{"compound": "(001)Si/SiO2 structure at 1.5% equibiaxial compressive strain", "system": "Si atom (bonded to 4 O at 1.59 to 1.63 Å; 5.4 Å into the amorphous SiO2 from the interface) in a stack", "method": "HSE", "remark": "one small model of the interface", "IAO atomic charge of silicon in the electronic ground state [e]": 1.86}
{"compound": "Si4O5N2 on Si(001)", "system": "Si atom (bonded to 3 Si at 2.32 to 2.33 Å; 0.0 Å from the defect's centre; 1.1 Å into the Si from the interface) at a Si dangling bond (backed by three Si, a model of the Pb1 centre) (charge 0; spin moment 1 μB; 1.1 Å into the Si from the interface) in a stack", "method": "HSE", "remark": "one small model of the interface", "IAO atomic charge of silicon in the electronic ground state [e]": -0.07}
{"compound": "Si3N4/Al0.25Ga0.75N (polar faces)", "system": "Si atom (bonded to 4 N at 1.65 to 1.77 Å; 3.1 Å from the defect's centre; 2.8 Å into the amorphous Si3N4 from the interface at the metal face (0001) of Al0.25Ga0.75N) at interstitial H (charge +1; 1.5 Å into the amorphous Si3N4 from the interface at the metal face (0001) of Al0.25Ga0.75N) in a stack", "method": "HSE", "remark": "one small model of the interface", "IAO atomic charge of silicon in the electronic ground state [e]": 1.45}
{"compound": "HfO2/SiO2 bilayer on (001) silicon", "system": "Si atom (bonded to 1 H at 1.49 Å and 3 Si at 2.37 to 2.43 Å; 0.5 Å into the Si from the Si/SiO2 interface at the channel's upper face) in a stack", "method": "HSE", "remark": "one small model of the interface", "IAO atomic charge of silicon in the electronic ground state [e]": 0.07}